Calculated properties

Li3V2F8 (P21/c) by r2SCAN+U => V 3d orbital occupancy per atom 3.1, centre of gravity of the occupied V 3d states with respect to the Fermi energy -2.27 eV, F 2p orbital occupancy per atom 5.7, centre of gravity of the occupied F 2p states with respect to the Fermi energy -6.25 eV
Sn₄AlAu₅ (P1̄) by r²SCAN => Au 5d orbital occupancy per atom 9.6, centre of gravity of the occupied Au 5d states with respect to the Fermi energy -5.05 eV, Al 3p orbital occupancy per atom 2.1, centre of gravity of the occupied Al 3p states with respect to the Fermi energy -4.17 eV, Sn 5s orbital occupancy per atom 1.7, centre of gravity of the occupied Sn 5s states with respect to the Fermi energy -6.97 eV
Ba₂SbBr (C2/c) by r2SCAN+rVV10 => Br 4p orbital occupancy per atom 5.8, mean energy of the filled bromine 4p states measured from the valence band edge -4.50 eV
Bi₂PtTi₆ (P6̄2m) by r²SCAN => Ti 3d orbital occupancy per atom 3.0, centre of gravity of the occupied Ti 3d states with respect to the Fermi energy -1.54 eV, Pt 5d orbital occupancy per atom 8.7, centre of gravity of the occupied Pt 5d states with respect to the Fermi energy -4.62 eV, Bi 6s orbital occupancy per atom 1.6, centre of gravity of the occupied Bi 6s states with respect to the Fermi energy -12.04 eV
LuAsSe (Pnma) by r²SCAN => Lu 5d orbital occupancy per atom 2.0, Lu 4f orbital occupancy per atom 14, centre of gravity of the occupied Lu 4f states with respect to the Fermi energy -5.00 eV, As 4s orbital occupancy per atom 1.6, centre of gravity of the occupied As 4s states with respect to the Fermi energy -10.91 eV, As 4p orbital occupancy per atom 3.4
EuPtSn (Pnma) by r²SCAN => Sn 5s orbital occupancy per atom 1.3, centre of gravity of the occupied Sn 5s states with respect to the Fermi energy -7.75 eV, Sn 5p orbital occupancy per atom 2.7, centre of gravity of the occupied Sn 5p states with respect to the Fermi energy -2.91 eV
Ga₂CuIr₄Sc (P4/mmm) by r²SCAN => Ga 4s orbital occupancy per atom 1.1, centre of gravity of the occupied Ga 4s states with respect to the Fermi energy -7.70 eV, Ga 4p orbital occupancy per atom 2.4, centre of gravity of the occupied Ga 4p states with respect to the Fermi energy -4.29 eV
Pd₃TlK₃O₈ (C2/m) by r²SCAN => Pd 4d orbital occupancy per atom 8.1, mean energy of the filled palladium 4d states measured from the valence band edge -3.57 eV, O 2p orbital occupancy per atom 4.9, mean energy of the filled oxygen 2p states measured from the valence band edge -3.50 eV
Th2TaNbN6 (P21/c) by r²SCAN => Nb 4d orbital occupancy per atom 2.8, mean energy of the filled niobium 4d states measured from the valence band edge -3.73 eV, N 2p orbital occupancy per atom 4.0, mean energy of the filled nitrogen 2p states measured from the valence band edge -2.63 eV
C₆H₅F₄NO₃S (P2₁/c) by r2SCAN+rVV10 => C 2p orbital occupancy per atom 2.6, mean energy of the filled carbon 2p states measured from the valence band edge -5.25 eV, H 1s orbital occupancy per atom 0.7, mean energy of the filled hydrogen 1s states measured from the valence band edge -5.95 eV, O 2p orbital occupancy per atom 4.9, mean energy of the filled oxygen 2p states measured from the valence band edge -2.43 eV
MnTa₂B₂ (P4/mbm) by r²SCAN => Ta 5d orbital occupancy per atom 3.9, centre of gravity of the occupied Ta 5d states with respect to the Fermi energy -3.52 eV, Mn 3d orbital occupancy per atom 5.8, centre of gravity of the occupied Mn 3d states with respect to the Fermi energy -2.16 eV, B 2p orbital occupancy per atom 2.6, centre of gravity of the occupied B 2p states with respect to the Fermi energy -4.26 eV
SrMnSbF (P4/nmm) by r²SCAN => Mn 3d orbital occupancy per atom 5.5, mean energy of the filled manganese 3d states measured from the valence band edge -3.16 eV, Sb 5s orbital occupancy per atom 1.7, mean energy of the filled antimony 5s states measured from the valence band edge -9.25 eV, Sb 5p orbital occupancy per atom 4.5, mean energy of the filled antimony 5p states measured from the valence band edge -2.24 eV
Sc3AsTe2 (C2/m) by r²SCAN => Sc 3d orbital occupancy per atom 1.9, centre of gravity of the occupied Sc 3d states with respect to the Fermi energy -2.82 eV, As 4s orbital occupancy per atom 1.6, centre of gravity of the occupied As 4s states with respect to the Fermi energy -11.68 eV, As 4p orbital occupancy per atom 4.1, centre of gravity of the occupied As 4p states with respect to the Fermi energy -3.58 eV
FrPH₄ (Cmcm) by r²SCAN => P 3p orbital occupancy per atom 4.0, mean energy of the filled phosphorus 3p states measured from the valence band edge -2.22 eV, H 1s orbital occupancy per atom 1.0, mean energy of the filled hydrogen 1s states measured from the valence band edge -6.87 eV
PtV (Pmma) by r²SCAN => V 3d orbital occupancy per atom 3.9, centre of gravity of the occupied V 3d states with respect to the Fermi energy -1.96 eV, Pt 5d orbital occupancy per atom 8.9, centre of gravity of the occupied Pt 5d states with respect to the Fermi energy -4.29 eV
CrZr₄ (I4/m) by r²SCAN => Zr 4d orbital occupancy per atom 3.1, centre of gravity of the occupied Zr 4d states with respect to the Fermi energy -1.44 eV, Cr 3d orbital occupancy per atom 4.9, centre of gravity of the occupied Cr 3d states with respect to the Fermi energy -2.36 eV
Zn₃Pd₂RhZr₃ (P6̄2m) by r²SCAN => Zr 4d orbital occupancy per atom 3.2, centre of gravity of the occupied Zr 4d states with respect to the Fermi energy -2.28 eV, Rh 4d orbital occupancy per atom 8.6, centre of gravity of the occupied Rh 4d states with respect to the Fermi energy -2.65 eV, Pd 4d orbital occupancy per atom 9.2, centre of gravity of the occupied Pd 4d states with respect to the Fermi energy -3.97 eV
HfRh₂Ba₃O₉ (P3̄m1) by r²SCAN => O 2p orbital occupancy per atom 5.1, centre of gravity of the occupied O 2p states with respect to the Fermi energy -3.31 eV
CuK₂P₃S₉ (P2₁/c) by r2SCAN+rVV10 => K 3p orbital occupancy per atom 6.0, mean energy of the filled potassium 3p states measured from the valence band edge -13.48 eV, Cu 3d orbital occupancy per atom 9.7, mean energy of the filled copper 3d states measured from the valence band edge -1.43 eV, P 3p orbital occupancy per atom 2.8, S 3p orbital occupancy per atom 4.6
C₁₈H₁₆ (C2/c) by r2SCAN+rVV10 => C 2p orbital occupancy per atom 3.1, mean energy of the filled carbon 2p states measured from the valence band edge -5.66 eV, H 1s orbital occupancy per atom 0.7, mean energy of the filled hydrogen 1s states measured from the valence band edge -6.03 eV
TbAuIn (P-62m) by r²SCAN => In 5p orbital occupancy per atom 2.4, centre of gravity of the occupied In 5p states with respect to the Fermi energy -2.78 eV
InZn₄Au₃Ca₂ (P4̄m2) by r²SCAN => In 5p orbital occupancy per atom 3.1, centre of gravity of the occupied In 5p states with respect to the Fermi energy -2.98 eV
InRhCe (P6̄2m) by r²SCAN => In 5s orbital occupancy per atom 1.1, centre of gravity of the occupied In 5s states with respect to the Fermi energy -5.71 eV, In 5p orbital occupancy per atom 1.9, centre of gravity of the occupied In 5p states with respect to the Fermi energy -2.30 eV
PtAg₂Br₅ (Cmcm) by r2SCAN+rVV10 => Ag 4d orbital occupancy per atom 9.9, centre of gravity of the occupied Ag 4d states with respect to the Fermi energy -2.84 eV, Pt 5d orbital occupancy per atom 8.5, centre of gravity of the occupied Pt 5d states with respect to the Fermi energy -3.52 eV, Br 4p orbital occupancy per atom 5.3, centre of gravity of the occupied Br 4p states with respect to the Fermi energy -3.20 eV